DFT results

Compound, Space group, System, observed, Functional, Result
ScInS3, "Pnma, No. 62", -, -, r²SCAN, density 3.31 g/cm3; decomposition energy ΔE_d (compound minus competing phases) 47 meV per atom; cohesive energy of the solid 4.49 eV/atom
ZrMo2C3, "P6_3/mmc, No. 194", -, -, r²SCAN, density 7.97 g/cm3; cohesive energy of the solid 7.03 eV/atom; DOS at the Fermi level 0.173 per eV per atom
Ga2Nb5N4, "P-6m2, No. 187", treated as non-magnetic, -, r²SCAN, density 7.84 g/cm3; cohesive energy of the solid 6.16 eV/atom; DOS at the Fermi level 0.228 per eV per atom
Ba10Tb20O39(O2), "Pm, No. 6", -, -, r²SCAN, density 7.66 g/cm3; decomposition energy ΔE_d (compound minus competing phases) 29 meV per atom
Ag10Ru(PO4)4F, C2, -, -, r²SCAN, density 5.98 g/cm3; decomposition energy ΔE_d (compound minus competing phases) 73 meV per atom; cohesive energy of the solid 4.24 eV/atom
Tc3P, "C2/m, No. 12", -, -, r²SCAN, density 10.15 g/cm3; cohesive energy of the solid 5.88 eV/atom; DOS at the Fermi level 0.559 per eV per atom
SrYO, C2/m, -, -, r²SCAN+rVV10, density 3.29 g/cm3; decomposition energy ΔE_d (compound minus competing phases) 77 meV per atom; cohesive energy of the solid 5.15 eV/atom; DOS at the Fermi level 0.68 per eV per atom
CaMg6Cu6, "Immm, No. 71", -, -, r²SCAN, density 4.34 g/cm3; decomposition energy ΔE_d (compound minus competing phases) 42 meV per atom; cohesive energy of the solid 2.83 eV/atom; DOS at the Fermi level 0.41 per eV per atom
Zr6Pd16Al7, Fm-3m, -, -, DFT-LDA, density 9.05 g/cm3; decomposition energy ΔE_d (compound minus competing phases) -1 meV per atom; DOS at the Fermi level 0.51 per eV per atom
HfGeSi, "Cmcm, No. 63", -, -, r²SCAN, density 9.09 g/cm3; decomposition energy ΔE_d (compound minus competing phases) 52 meV per atom; cohesive energy of the solid 5.49 eV/atom; DOS at the Fermi level 0.21 per eV per atom
ZnTaNbO6, "Cm, No. 8", -, -, r²SCAN, density 6.99 g/cm3; decomposition energy ΔE_d (compound minus competing phases) 22 meV per atom; cohesive energy of the solid 6.36 eV/atom
LiZn5Ni24O30, "C2/m, No. 12", -, -, r²SCAN+U, density 6.69 g/cm3; decomposition energy ΔE_d (compound minus competing phases) 26 meV per atom; DOS at the Fermi level 0.16 per eV per atom
Nb2O5, "C2/m, No. 12", -, "Nb2O5 (phase not stated): density 4.55 g/cm³, cohesive energy 6.85 eV per atom (atomization enthalpy at 298 K, from measured heats, thermochemical cycle)", r²SCAN+rVV10, density 4.06 g/cm3; decomposition energy ΔE_d (compound minus competing phases) 139 meV per atom; cohesive energy of the solid 6.76 eV/atom
Ni3BeSi2, "P2_12_12_1, No. 19", -, -, r²SCAN, density 6.46 g/cm3; decomposition energy ΔE_d (compound minus competing phases) -17 meV per atom; cohesive energy of the solid 5.04 eV/atom; DOS at the Fermi level 0.33 per eV per atom
Cr(HF2)3, "R-3, No. 148", -, -, r²SCAN+U+rVV10, density 2.65 g/cm3; decomposition energy ΔE_d (compound minus competing phases) 44 meV per atom
Hf2TaMoC4, "R-3m, No. 166", -, -, r²SCAN, density 12.30 g/cm3; decomposition energy ΔE_d (compound minus competing phases) 63 meV per atom; cohesive energy of the solid 7.83 eV/atom; DOS at the Fermi level 0.35 per eV per atom